Computed values

r2SCAN run on lithium iridium oxide (Li4IrO5) (P-1, no. 2) finished: mean spins with what they induce (Ir) = 2.83 μB
r2SCAN+U+rVV10 run on CrXeF6 (P2_1/c, no. 14) finished: mean spins with what they induce (Cr) = 2 μB
r2SCAN+U run on double perovskite Lu2NiMnO6 finished: mean spins with what they induce (Ni) = 2 μB, mean spins with what they induce (Mn) = 3 μB
r2SCAN run on Zr2Co2Al intermetallic (Cmmm, no. 65) finished: mean spins with what they induce (Co) = 0.52 μB
r2SCAN run on lithium osmium oxide (Li6OsO6) (R-3, no. 148) finished: mean spins with what they induce (Os) = 1.96 μB
r2SCAN run on Hf3Zr3CrBi2 intermetallic (P-62m, no. 189) finished: mean spins with what they induce (Cr) = 2.65 μB
r2SCAN run on lanthanum chromium carbide (LaCr2C2) (I4/mmm, no. 139) (remark: With all its spins parallel, the crystal lies 66 meV per spin above this order in r2SCAN, which is far less than in the model. So its spins don't follow the model, and none of these values can be relied on) finished: mean spins with what they induce (Cr) = 1.17 μB
r2SCAN+U+rVV10 run on potassium sodium manganese bromide (K3Na3MnBr8) (R-3m, no. 166) finished: mean spins with what they induce (Mn) = 5 μB
r2SCAN+U run on calcium nickel palladium oxide (CaNiPd3O8) (R-3m, no. 166) finished: mean spins with what they induce (Ni) = 2 μB
r2SCAN+U run on MnTcO4Cl (C2/m) finished: mean spins with what they induce (Mn) = 5 μB
r2SCAN run on CrCoZn2 intermetallic (P4mm, no. 99) finished: mean spins with what they induce (Cr) = 2.82 μB, mean spins with what they induce (Co) = 1.19 μB
r2SCAN run on sodium manganese nitride (Na2MnN2) (Ibam, no. 72) finished: mean spins with what they induce (Mn) = 1.71 μB